Calculated properties

Formula & Symmetry & System & Method & Remark & Result \\
\hline
CoAgCu$_{3}$ intermetallic & R3m, No. 160 & - & vdW-DF2 & - & mean density of states in a window of roughly ±0.4 eV centred on E$_{F}$ 0.591 states/eV per atom; spin polarisation near the Fermi level -45.66 %; largest on-site spin moment 1.458 μB \\
gold zinc germanide (Au$_{5}$Zn$_{4}$Ge) & P4/mmm, No. 123 & (101) face, 6.3 Å film & r²SCAN & - & calculated band gap E$_{g}$ 0.00 eV \\
Mg$_{3}$Zr$_{4}$ intermetallic & P6$_{3}$/m, No. 176 & (0001) face, 9.9 Å film & PET-OMAD-S (machine-learned potential) & - & surface energy 1.27 J/m² \\
Cd$_{2}$HgS$_{2}$Te(100) surface & I$\bar{4}$m2, No. 119 & 8.6 Å film & sX-LDA & - & calculated band gap E$_{g}$ 1.30 eV \\
ordered Hg$_{0.75}$Zn$_{0.25}$Se & I$\bar{4}$2m, No. 121 & $\mathrm{Tl_{Hg}}$ (site 2 of 2), 1 in 12 & r²SCAN & - & energy of substitution 0.31 eV \\
RuRb$_{2}$Cl$_{4}$Br$_{2}$ & No. 139 & - & LDA & - & V/N 25.3 A^3/atom \\
Cs$_{3}$H$_{2}$F & P$\bar{3}$m1, No. 164 & $\mathrm{Li_{i}}^{0}$, 24-atom cell & LDA & doubtful & net spin magnetization integrated over the cell 0.191 μB; largest on-site spin moment 0.003 μB \\
Y$_{2}$SSe$_{2}$ & Cmcm, No. 63 & $\mathrm{V_{Y}}^{0}$ (6-fold site), 30-atom cell & PBEsol & doubtful & net spin magnetization integrated over the cell 0.107 μB; largest on-site spin moment 0.015 μB \\
MgCd$_{2}$S$_{2}$Te & Cm, No. 8 & - & HSE06 & - & V/N 27.6 A^3/atom \\
magnesium copper antimonide (MgCuSb) & Cmc2$_{1}$, No. 36 & $\mathrm{Sn_{Sb}}$, 1 in 8 & PBEsol & - & mean density of states in a window of roughly ±0.4 eV centred on E$_{F}$ 0.157 states/eV per atom \\
TiTaMo$_{3}$ intermetallic & Fmm2, No. 42 & - & CHGNet 0.3.0 (machine-learned potential) & - & V/N 16.4 A^3/atom \\
SrPt5Sb & P-1 & neutral Pt-on-Sb antisite, 42-atom cell, from the pure elements & WC & doubtful: it includes the strain energy of another functional's geometry & E$_{form}$ 2.13 eV \\
titanium platinum selenide (TiPt$_{3}$Se$_{8}$) & P$\bar{3}$m1, No. 164 & $\mathrm{Ti_{Pt}}^{0}$ (site 1 of 2), 36-atom cell, from the pure elements & rVV10 & - & E$_{form}$ -1.52 eV \\
gallium germanide (Ga$_{5}$Ge) & Cmmm, No. 65 & - & LDA & doubtful: it includes the strain energy of another functional's geometry & enthalpy of formation 0.07 eV atom⁻¹ \\
Pt$_{7}$Sn$_{3}$ intermetallic & C2/m, No. 12 & (100) face, 15.2 Å film & r²SCAN & - & surface energy 0.96 J/m² \\
NbW$_{2}$Mo$_{8}$ intermetallic & C2/m, No. 12 & (100) face, 16.8 Å film & r²SCAN & - & work function 3.96 eV \\
Hf2Zr5C3N4 & Cm & neutral N vacancy (site 4 of 4), 42-atom cell, from the pure elements & HSE06 & doubtful: it includes the strain energy of another functional's geometry & E$_{form}$ 2.98 eV \\
barium magnesium aluminum arsenide (Ba$_{2}$MgAl$_{2}$As$_{4}$) & C2/m, No. 12 & (010) face, 8.1 Å film & SCAN+rVV10 & - & electron affinity 3.07 eV \\
Pt$_{4}$Ag intermetallic & - & thin film exposing the (101) face, about 10 Å thick ({531} on the underlying cubic axes) & BEEF-vdW & - & mean density of states in a window of roughly ±0.2 eV centred on E$_{F}$ 1.533 states/eV per atom \\
δ′-NbN & - & $\mathrm{As_{N}}$, 1 in 18 & HSE06 & - & energy of substitution 5.75 eV \\
ZnSiO3 & Ibam & Cu substituting for Si, 1 in 8 & PBEsol & - & ⟨d⟩ from the doped site to its 4 NNs 1.800 Å; per-atom volume change ΔV/V$_{0}$ -6.030 % \\
strontium gold arsenide (SrAuAs) & P6$_{3}$/mmc, No. 194 & (11$\bar{2}$0) face, 11.1 Å film & PET-MAD-S 1.6 (machine-learned potential) & - & surface energy 0.79 J/m² \\
sodium manganese chloride (NaMnCl$_{3}$) & R$\bar{3}$, No. 148 & (10$\bar{1}$1) face, 10.8 Å film & PBEsol & doubtful: the result may have an error that comes from the set-up or the analysis & largest on-site spin moment 4.421 μB \\
zinc tantalum nitride (Zn$_{2}$TaN$_{3}$) & Cmc2$_{1}$, No. 36 & - & PBEsol & - & enthalpy of formation -0.57 eV atom⁻¹ \\